DFT results

At the r2SCAN level, BeTe (beryllium telluride) (space group R3m, #160) shows a formation energy of -0.5 eV atom⁻¹.